With r2SCANh, we obtain for Sr3Co2O6 (Cmce) a band gap by r2SCANh of 2.13 eV and an excess of the least direct gap over the band gap by r2SCANh of 0.10 eV. Calculations on SrCuC (C2/m) with DFT (r2SCAN) yield an energy of formation of -0.03 eV/atom.